First-principles data

We ran SCAN on RhNi2Cu5 (space group C2/m, #12) and found that its density of states within about 0.2 eV of the Fermi energy is 1.026 states/eV per atom. We ran GGA-PBEsol on PbCd2SSe2 (space group Imm2) and found that its formation energy is -0.5 eV per atom. When V15Cr (space group Cmmm, #65) is calculated with PET-OMat-S (machine-learned potential), the wavenumber of the lowest-lying optical phonon at the Brillouin zone centre (negative if imaginary) is 87.69 1/cm. When Ag7Ga2 (space group P-3m1, #164) (+2% [0001] uniaxial strain) is calculated with GGA-PBEsol (remark: doubtful), the strain energy Es is 1.924 meV atom⁻¹. When CuCr5Se8 (space group F-43m, #216) (ε_biax = +1.2% in the (001) plane) is calculated with MACE-MPA-0 (machine-learned potential), the V/N is 21 Å³ per atom. When K2TiBr6 (space group I4/m) is calculated with LAK (remark: doubtful), the conduction-band effective mass is 2.42 m_0. We ran rVV10 on Fe3CoNi2 (space group C2/m, #12) and found that its net spin moment is 1.6 Bohr magnetons per atom. We ran r²SCAN on CuAu-ordered CuInS2 (ε_biax = +1.6% in the (001) plane) and found that its calculated lowest direct bandgap is 0.258 eV. As measured, unstrained CuInS2 (I-42d) has a band gap of 1.53 eV (bulk). We ran r2SCAN+D3(BJ) on TaSe2 (space group P-6m2, #187) (ε_biax = +1.5% in the (0001) plane) and found that its density of states within about 0.4 eV of the Fermi energy is 0.655 states/eV per atom, its strain energy Es is 6.505 meV atom⁻¹ and its mean biaxial stress (tension positive) is 3.177 GPa. We ran MACE-MPA-0 (machine-learned potential) on Sc3AlO (space group Pm-3m) and found that its formation energy is -1.5 eV per atom. We ran PET-MAD-S 1.6 (machine-learned potential) on PbHg2ZnTe4 (space group R3m, #160) and found that its formation energy is -0.2 eV per atom. We ran GGA-PBEsol on CaBi2O6 (space group P-31m, #162) (ε_biax = +0.5% in the (10-10) plane) and found that its V/N is 15 Å³ per atom. When ZrNb2Si3Ge3 (space group C2, #5) is calculated with HSE, the density of states within about 0.2 eV of the Fermi energy is 0.186 states/eV per atom. We ran MS0 on ScTaPt4Ga2 (space group P-6m2, #187) (under 9 GPa) and found that its density of states within about 0.2 eV of the Fermi energy is 0.404 states/eV per atom. We ran PET-OMat-S (machine-learned potential) on ScTl3C3 (space group P63/mmc, #194) and found that its compression modulus is 83 GPa. When YLuN2 (space group P-3m1) (-1.2% biaxial strain in the (0001) plane) is calculated with r²SCAN, the strain energy Es is 5.791 meV atom⁻¹ and the mean biaxial stress (tension positive) is -5.101 GPa.